Calculated properties

When KAcCr2O8 (space group P-3m1) is calculated with DFT-r2SCAN, the theoretical SOC-corrected minimum direct gap is 3.13 eV.

We ran r2SCAN+U on ScMoF6 (space group Fm-3m) and found that its principal EFG component Vzz at the Sc site is 0.00 ×10²¹ V/m², its principal EFG component Vzz at the Mo site is 0.009 ×10²¹ V/m², its molybdenum electric field gradient (EFG) asymmetry parameter is 0.00, its Mo NQCC (absolute value) is 0.0050 MHz, its highest Mo NQR frequency is 0.0015 MHz and its principal EFG component Vzz at the F site is 9.82 ×10²¹ V/m².

When L12 ZrRh3 is calculated with DFT-r2SCAN, the 450 nm reflectance is 55 %, the 550 nm reflectance is 44 %, the 633 nm reflectance is 65 % and the 650 nm reflectance is 67 %.

We ran r2SCAN+rVV10 shifted to the HSE06 gap on TlAg2RhCl8 (space group P2/m) and found that its RI at 589 nm (vibration direction 43° from a) is 2.66, its RI at 589 nm (along b) is 2.89 and its refractive index at 46° from [001] at a wavelength of 589 nm is 3.87.

We ran r2SCAN+rVV10 on SrCa2CdBr8 (space group P2/m) and found that its E_hull is 38 meV atom⁻¹, its cohesive energy is 3.61 eV/atom and its density is 3.93 g/cm³.

When HfPd12Al3 (space group P4/mmm) is calculated with DFT-r2SCAN, the resistivity–mean free path product along the worst axis is 25.1 ×10⁻¹⁶ Ω m².

We ran DFT-r2SCAN on CaYNiS3 (space group Cmcm) (remark: elastically unstable) and found that its elastic constant C11 is 135 GPa, its elastic constant C12 is 40.1 GPa, its elastic constant C13 is 31.3 GPa, its elastic constant C22 is 90.8 GPa, its elastic constant C23 is 37.4 GPa and its elastic constant C33 is 109 GPa.

We ran DFT-r2SCAN on Sc2Mg2Ru (space group I4/mmm) and found that its bulk modulus is 65 GPa.

When PbYSbI2 (space group P3m1) is calculated with r2SCAN+rVV10, the E_form is -1.00 eV/atom.

When DyHIBr (space group R3m) is calculated with r2SCAN+rVV10 shifted to the HSE06 gap, the refractive index at 589 nm (E ⊥ c) is 2.33 and the refractive index for 589 nm light polarised parallel to the c-axis is 2.26.

We ran DFT-r2SCAN on CaCo2GeAs (space group I4mm) and found that its N_3d(EF) of Ca in states/(eV·Ca atom) is 0.25, its N_3d(EF) of Co in states/(eV·Co atom) is 0.72, its N_4s(EF) of Ge in states/(eV·Ge atom) is 0.031, its N_4p(EF) of Ge in states/(eV·Ge atom) is 0.21, its N_4s(EF) of As in states/(eV·As atom) is 0.021 and its N_4p(EF) of As in states/(eV·As atom) is 0.24.

We ran DFT-r2SCAN on La3Cu4 (space group Cmcm) and found that its atomic volume is 21.9 Å³/atom.

We ran DFT-r2SCAN on ZrAl2B6 (space group P6/mmm) and found that its Al NQCC (absolute value) is 2.71 MHz, its highest Al NQR frequency is 0.812 MHz, its principal EFG component Vzz at the B site is 1.00 ×10²¹ V/m², its boron electric field gradient (EFG) asymmetry parameter is 0.82, its B NQCC (absolute value) is 0.981 MHz and its highest B NQR frequency is 0.542 MHz.

We ran DFT-r2SCAN on Ta2Ru5CuB2 (space group P4/mbm) and found that its atomic volume is 12.6 Å³/atom.

We ran DFT-r2SCAN on SrSiF (space group R-3m) and found that its B/G ratio is 1.54, its compressional wave velocity is 5.80 km s⁻¹, its sound velocity vT (shear mode) is 3.42 km s⁻¹, its mean sound speed is 3.79 km s⁻¹, its Debye temp. is 411 K and its theoretical minimum κL is 0.93 W m⁻¹ K⁻¹.

When La2CuPtO6 (space group P21/c) is calculated with DFT-r2SCAN, the mh* (∥ b) is 1.7 mₑ and the mh* along a is 1.8 mₑ.

We ran r2SCAN+rVV10 on Rb2MgTlSb2 (space group Ibam) and found that its 450 nm reflectance is 37 %, its 550 nm reflectance is 37 %, its 633 nm reflectance is 31 % and its 650 nm reflectance is 30 %.

As measured, LaNi4Cu (Haucke compound, P6/mmm) has a Debye temperature of 337.4 K (polycrystal, calorimetric, low-temperature calorimetry). We ran DFT-r2SCAN on LaNi4Cu (space group P-6m2) (remark: metallic, and in good metals electrons carry most of the heat) and found that its B/G ratio is 2.37, its compressional wave velocity is 5.08 km s⁻¹, its sound velocity vT (shear mode) is 2.64 km s⁻¹, its mean sound speed is 2.96 km s⁻¹, its Debye temp. is 363 K and its theoretical minimum κL is 0.98 W m⁻¹ K⁻¹.

When ScIrB4 (space group Pbam) is calculated with DFT-r2SCAN, the resistivity–mean free path product along the worst axis is 24.2 ×10⁻¹⁶ Ω m².

When TlCuAsSe3 (space group P21/m) is calculated with r2SCAN+rVV10, the DOS at the Fermi level is 0.40 per eV per atom.

When Ca2Zn6Ge3 (space group P-62m) is calculated with DFT-r2SCAN, the Zn 3d electron count per atom (filled states) is 10, the occupied Zn 3d band centre relative to EF is -7.70 eV, the Ge 4s electron count per atom (filled states) is 1.7, the occupied Ge 4s band centre relative to EF is -8.97 eV, the Ge 4p electron count per atom (filled states) is 4.2 and the occupied Ge 4p band centre relative to EF is -2.96 eV.

When Li3Pa2TiSe6 (space group C2/m) is calculated with DFT-r2SCAN, the magnitude of the Pa spin magnetic moment with spin-orbit coupling is 1.05 μB and the magnitude of the Ti spin magnetic moment with spin-orbit coupling is 1.35 μB.

We ran r2SCAN+rVV10 on Cs3RuCl6 (space group C2/m) and found that its Cs 5p electron count per atom (filled states) is 6.0, its band center ε_5p − E_VBM of occupied Cs states is -7.97 eV, its Ru 4d electron count per atom (filled states) is 6.5, its band center ε_4d − E_VBM of occupied Ru states is -2.29 eV, its Cl 3p electron count per atom (filled states) is 5.6 and its band center ε_3p − E_VBM of occupied Cl states is -3.05 eV.

We ran DFT-r2SCAN on Ba2Pt4AgZn3 (space group P-4m2) and found that its abs. cross section per particle volume (small sphere in water, 400–700 nm) is 19 μm²/μm³ and its abs. cross section per particle volume (small sphere in water, 700–1350 nm) is 5.9 μm²/μm³.

When TlIn3S5 (space group C2/m) is calculated with DFT-r2SCAN, the elastic constant C44 is 9.3 GPa, the elastic constant C55 is 22.3 GPa, the elastic constant C66 is 18.2 GPa, the elastic constant C15 is -4.2 GPa, the elastic constant C25 is -7.1 GPa and the elastic constant C35 is -11.2 GPa.

We ran DFT-HSE06 on Pu2H3Se (space group P6_3/mmc) and found that its theoretical minimum direct energy gap is 0.88 eV.

We ran DFT-r2SCAN on Hf2PdAu3 (space group P4mm) and found that its atomic volume is 17.9 Å³/atom.

Experimentally, PdBi (P63/mmc) has a density of 11.88 g/cm³ (sobolevskite, X-ray density). When PdBi (space group P6_3/mmc) is calculated with DFT-r2SCAN, the G is 26.0 GPa, the elastic modulus is 71.7 GPa, the Poisson's ratio is 0.38, the density is 11.6 g/cm³, the incompressibility K is 99.9 GPa and the AU is 0.92.

We ran DFT-r2SCAN on Th2S3 (space group Pnma) and found that its DOS at the Fermi level (SOC included) is 0.43 per eV per atom.

We ran r2SCAN+rVV10 on Na2PaSe3 (space group C2/m) and found that its E_hull is 0.0 meV atom⁻¹, its cohesive energy is 4.45 eV/atom, its density is 5.43 g/cm³ and its formation energy E_f calculated with spin–orbit coupling (SOC) is -1.579 eV/atom.

When PmRhTe (space group F-43m) is calculated with DFT-r2SCAN, the conduction-band effective mass is 0.36 mₑ.

We ran DFT-r2SCAN on BaY2PdO5 (space group P4/mbm) and found that its splitting of the top two valence bands is 0.00 eV.